Simulation summary

the reaction MoH* → Mo* + H* on Si-terminated Mo3Si(110)
functional: optB88-vdW//rev-vdW-DF2
remark: this method puts whole depositions too far uphill
ΔE of reaction with adsorbates at infinite separation: 0.37 eV